| Formula | System | Functional | Remark | Result |
|---|---|---|---|---|
| antimony impurity on the Si site at the C49 TiSi2(131)/Si(111) interface | 0.65 × 10¹⁴ atoms per square centimeter | r²SCAN | the reference site may not be converged; an idealized interface; this method failed its lab check | segregation energy (from the interior of Si) -1.04 eV; segregation energy (from the interior of C49-TiSi2) -1.72 eV |
| Ni substituting for Co at the sevenfold-coordinated CoSi2(001)/Si(001) interface | 1.69 × 10¹⁴ atoms per square centimeter | HSE06 | the contact is strongly strained; an idealized interface; the same calculation in r2SCAN failed its lab check | segregation energy (from the interior of CoSi2) -0.26 eV |
| S_Ge at the NiGe(212)/Ge(001) interface | 1.55 × 10¹⁴ atoms per square centimeter | HSE06 | a nearly equal site gives another shift; the contact is strongly strained; the reference site may not be converged; an idealized interface; the same calculation in r2SCAN failed its lab check | segregation energy (from the interior of Ge) -1.78 eV; segregation energy (from the interior of NiGe) -0.60 eV; partition energy (inside NiGe less inside Ge) -1.18 eV |
| fluorine interstitial at the interface between CoSi2(001) and Si0.5Ge0.5(001) | 0.81 × 10¹⁴ atoms per square centimeter | r²SCAN | another sort of site lies lower; the contact is strongly strained; an idealized interface; this method failed its lab check | segregation energy (from the interior of Si0.5Ge0.5) -0.94 eV; segregation energy (from the interior of CoSi2) -2.21 eV |
| P on the shared Ge/Si sublattice at the interface of Ti5Si3(0001) with Si0.5Ge0.5(111) | 1.88 × 10¹⁴ atoms per square centimeter | r²SCAN | another sort of site lies lower; the contact is strongly strained; the reference site may not be converged; an idealized interface; this method failed its lab check | segregation energy (from the interior of Si0.5Ge0.5) -2.12 eV; segregation energy (from the interior of Ti5Si3) -0.76 eV; partition energy (inside Ti5Si3 less inside Si0.5Ge0.5) -1.36 eV |
| oxygen in an interstitial site at the Si(111)/C49-TiSi2(131) interface | 0.65 × 10¹⁴ atoms per square centimeter | r²SCAN | another sort of site lies lower; an idealized interface; this method failed its lab check | segregation energy (from the interior of Si) -0.71 eV; segregation energy (from the interior of C49-TiSi2) -2.66 eV; shift of the electron barrier (doped less clean) -0.01 eV |
| substitutional Sb at the SiO2/Si(110) interface, Si site, graded interface model | 1.59 × 10¹⁴ atoms per square centimeter | HSE06 | another sort of site lies lower; a nearly equal site gives another shift; an idealized interface; this method failed its lab check | segregation energy (from the interior of Si) -0.09 eV |
| Sn_Si at the WSi2(110)/Si(111) interface | 0.49 × 10¹⁴ atoms per square centimeter | r²SCAN | the contact is strongly strained; an idealized interface; this method failed its lab check | segregation energy (from the interior of Si) -0.23 eV; segregation energy (from the interior of WSi2) -2.45 eV |
| bismuth substituted for germanium or silicon at the interface of Si0.5Ge0.5 grown on Si(110) | 1.19 × 10¹⁴ atoms per square centimeter | HSE06 | the alloy is an ordered stand-in | segregation energy (from the interior of Si) 0.01 eV; segregation energy (from the interior of Si0.5Ge0.5) -0.02 eV; partition energy (inside Si0.5Ge0.5 less inside Si) 0.03 eV |
| Ti substituting for Ni at the NiSi2(001)/Si(001) interface | 1.69 × 10¹⁴ atoms per square centimeter | HSE06 | another sort of site lies lower; an idealized interface; the same calculation in r2SCAN failed its lab check | segregation energy (from the interior of NiSi2) 0.18 eV; shift of the electron barrier (doped less clean) -0.05 eV |
| Zn_In substitutional defect at the interface between TiN(001) and InP(001) | 0.72 × 10¹⁴ atoms per square centimeter | r²SCAN | a nearly equal site gives another shift; the reference site may not be converged; an idealized interface; this method failed its lab check on Si and Ge | segregation energy (from the interior of InP) -0.38 eV |
| P_Si at the NiSi2(001)/Si(001) interface | 1.69 × 10¹⁴ atoms per square centimeter | r²SCAN | an idealized interface; this method failed its lab check | segregation energy (from the interior of Si) -0.30 eV; segregation energy (from the interior of NiSi2) -0.66 eV; partition energy (inside NiSi2 less inside Si) 0.36 eV |
| Ag(110) contact on GaAs(110) with As replaced by S at the interface | 2.2 × 10¹⁴ atoms per square centimeter | r²SCAN | the reference site may not be converged; a lone dopant may differ; an idealized interface; this method failed its lab check on Si and Ge | segregation energy (from the interior of GaAs) -1.15 eV |
| B_Ge at the PdGe(001)/Ge(111) interface | 1.2 × 10¹⁴ atoms per square centimeter | HSE06 | an idealized interface; the same calculation in r2SCAN failed its lab check | segregation energy (from the interior of Ge) -0.54 eV; segregation energy (from the interior of PdGe) -1.21 eV; partition energy (inside PdGe less inside Ge) 0.67 eV |
| In-for-Si substitution at the TiSi2(010)/Si(001) interface, TiSi2 in the C54 phase | 1.35 × 10¹⁴ atoms per square centimeter | r²SCAN | the contact is strongly strained; the reference site may not be converged; an idealized interface; this method failed its lab check | segregation energy (from the interior of Si) -1.61 eV; segregation energy (from the interior of C54-TiSi2) -1.45 eV; partition energy (inside C54-TiSi2 less inside Si) -0.16 eV |
| C on the shared Ge/Si sublattice at the interface of NiSi0.5Ge0.5(010) with Si0.5Ge0.5(001) | 0.81 × 10¹⁴ atoms per square centimeter | r²SCAN | another sort of site lies lower; an idealized interface; this method failed its lab check | segregation energy (from the interior of Si0.5Ge0.5) -0.78 eV; segregation energy (from the interior of NiSi0.5Ge0.5) -1.68 eV; shift of the electron barrier (doped less clean) 0.00 eV |
| B_Si substitutional defect at the interface between Al(001) and Si(001) | 1.69 × 10¹⁴ atoms per square centimeter | r²SCAN | the contact is strongly strained; a lone dopant may differ; an idealized interface; this method failed its lab check | segregation energy (from the interior of Si) -0.54 eV |
| Pt dopant on the interfacial W site of the WSi2(110)/Si(111) contact | 1.95 × 10¹⁴ atoms per square centimeter | r²SCAN | another sort of site lies lower; the contact is strongly strained; a lone dopant may differ; an idealized interface; this method failed its lab check | segregation energy (from the interior of WSi2) -1.87 eV |
| TiN(111)/GaN(10-10) interface with C substituted for N | 3.03 × 10¹⁴ atoms per square centimeter | r²SCAN | the contact is strongly strained; the reference site may not be converged; a lone dopant may differ; an idealized interface; this method failed its lab check on Si and Ge | segregation energy (from the interior of GaN) -1.32 eV; segregation energy (from the interior of TiN) 0.66 eV; partition energy (inside TiN less inside GaN) -1.98 eV |
| Sn-for-Si substitution at the TiSi2(010)/Si(001) interface, TiSi2 in the C54 phase | 0.67 × 10¹⁴ atoms per square centimeter | r²SCAN | the contact is strongly strained; an idealized interface; this method failed its lab check | segregation energy (from the interior of Si) -0.49 eV; segregation energy (from the interior of C54-TiSi2) -0.86 eV |
| P in place of Si at the interface of TiSi(101) on Si(001) | 1.69×10¹⁴ per cm² | r²SCAN | an idealized interface; this method failed its lab check | segregation energy (from the interior of Si) -0.95 eV; segregation energy (from the interior of TiSi) 0.02 eV; partition energy (inside TiSi less inside Si) -0.96 eV; shift of the electron barrier (doped less clean) -0.03 eV |
| Se_Si at the Sc3Si5(11-20)/Si(001) interface | 1.12 × 10¹⁴ atoms per square centimeter | r²SCAN | an idealized interface; this method failed its lab check | segregation energy (from the interior of Si) -2.90 eV; segregation energy (from the interior of Sc3Si5) -0.58 eV; partition energy (inside Sc3Si5 less inside Si) -2.32 eV; shift of the electron barrier (doped less clean) 0.03 eV |
| Al_Si at the IrSi(001)/Si(111) interface | 0.65 × 10¹⁴ atoms per square centimeter | r²SCAN | another sort of site lies lower; the contact is strongly strained; an idealized interface; this method failed its lab check | segregation energy (from the interior of Si) -1.48 eV; segregation energy (from the interior of IrSi) -0.39 eV |
| Al- or Ga-site Ge at the Al0.5Ga0.5As-on-GaAs(001) interface | 1.56 × 10¹⁴ atoms per square centimeter | r²SCAN | - | segregation energy (from the interior of GaAs) -0.04 eV; segregation energy (from the interior of Al0.5Ga0.5As) 0.02 eV; partition energy (inside Al0.5Ga0.5As less inside GaAs) -0.06 eV |